InAlP2:Ge (P-4m2, [Ge] = 3.4×10²⁰ cm⁻³, 3.12% of Al sites), non-SOC calculation, ordered alloy host at its undoped r2SCAN lattice constants, periodic neutral impurity array by LAK on r2SCAN geometries (remark: not checked against measurements) → Ge character of the CBM 1.5 %, conduction-band-edge spin splitting ΔE_c (minority − majority) 0.008 eV